Computed values

CsCl-type AgBr (Pm-3m) by r2SCAN+D3(BJ)+SOC => formation enthalpy -0.40 eV/atom; vs measured: AgBr (Fm-3m): formation enthalpy -100.37 kJ/mol (298 K)
ordered InSe0.5S0.5 (P-6m2, no. 187), -2% isotropic strain within the (0001) plane by rev-vdW-DF2 => me* 0.11 m0
Ba2TiSnO6 (P4/mmm, no. 123) by hybrid DFT (HSE06) => theoretical energy band gap 3.66 eV
LuVIn (Fmm2, no. 42) by DFT (PBEsol) => magnetic moment per atom 0.00 μ_B/atom